Computed values

Within TASK, normal spinel MgAl2O4 ((110)-plane biaxial strain: -0.5%) is found to have a conduction-band effective mass of 0.43 m_0.
Within PBEsol+D3(BJ), ZnGa2Se4 (Fd-3m) is found to have a conduction-band effective mass of 0.04 m_0.
CaAu2SiSe4 (I222) was studied in hybrid DFT (HSE06), where its conduction-band effective mass equals 0.28 m_0.
TlCdCrF6 (P312) was studied in DFT (PBEsol), where its conduction-band effective mass equals 1.62 m_0.
In3AlP3Sb (Pm) was studied in EV93, where its conduction-band effective mass equals 0.11 m_0.
Y2Si2O7 (Fd-3m) (+1% strain along [110], no Poisson relaxation) was studied in DFT (r2SCAN) (remark: doubtful), where its conduction-band effective mass equals 1.35 m_0.
NaAlS2 (R-3m) was studied in DFT (r2SCAN), where its conduction-band effective mass equals 0.28 m_0.
Within DFT (PBEsol), Li2FeAlO4 (Pmn21) (remark: doubtful) is found to have a conduction-band effective mass of 8.45 m_0.
Within DFT (PBEsol), BeCd5Te6 (P3m1) is found to have a conduction-band effective mass of 0.08 m_0.
C14H8S2 (P21/c) (at 4 GPa) was studied in optB88-vdW, where its conduction-band effective mass equals 1.51 m_0.
Within rVV10, C20H8N2S4 (P21) (at 6 GPa) is found to have a conduction-band effective mass of 5.41 m_0.
Within DFT (PBEsol), NaBiS2 (Cm) is found to have a conduction-band effective mass of 0.65 m_0.